DFT results

1. Ga2In3N7Sc2 (#107), under 4 GPa: PBEsol density of states within about 0.4 eV of the Fermi energy 0.083 states/eV per atom
2. CaO3Sb (#148): r2SCAN cell volume per atom 13.6 A^3/atom